Calculations on orthorhombic Al2Rh3IrW2 (Cmcm, orthorhombic) with OFR2 (remark: doubtful: it includes the strain energy of another functional's geometry) yield an energy relative to the I4mm order of -0.719 meV/atom.
Calculations on rhombohedral Mg6S5Te (R3, rhombohedral) with B3LYP yield a theoretical band gap of 4.1 eV.
Calculations on hexagonal Co2Nb (P6_3/mmc, hexagonal) (-1.5% [0001] uniaxial strain) with MS0 yield a net magnetic moment of 0.9 μB/atom.
With DFT (r2SCAN), we obtain for tetragonal U4Te3O4 (I4/mmm, tetragonal) (uniaxial strain ∥ [001]: +4.5%, transverse dimensions constant) a net magnetic moment of 0.9 μB/atom.
With DFT (LDA), we obtain for tetragonal Ga5IrFe4 (P4/mmm, tetragonal) a formation energy of -0.2 eV/atom.
Calculations on monoclinic ordered Mg0.25Cd0.75Te (Pc, monoclinic) with hybrid DFT (HSE06) yield a formation energy of -0.7 eV/atom.
With DFT-PBEsol, we obtain for orthorhombic MoW3Nb (Fmm2, orthorhombic) (+3% [010] uniaxial strain) a density of states within about 0.2 eV of the Fermi level of 0.463 states/eV per atom and a uniaxial stress, positive in tension of 9.005 GPa.
Calculations on monoclinic C26H16Se2 (P2_1/c, monoclinic) with rVV10 yield a bulk modulus of 15 GPa.
With WC, we obtain for orthorhombic Hg3AuSr2 (Imm2, orthorhombic) (in the Sr2AuZn3 lattice) a density of states within about 0.2 eV of the Fermi level of 0.533 states/eV per atom.
With r2SCAN+D3(BJ), we obtain for triclinic C10H10Br2N2 (P-1, triclinic) a hole mass (harmonic mean over directions) of 3.828 m_e.
Calculations on trigonal Hg2Cd2STe3 (P3m1, trigonal) (+1% (0001) biaxial strain) with rev-vdW-DF2 yield a volume of 34 Å³/atom.
With MACE-MPA-0 (machine-learned potential), we obtain for trigonal Al2W3Ti3C4 (P3m1, trigonal) (-0.8% [0001] uniaxial strain) a volume of 12 Å³/atom.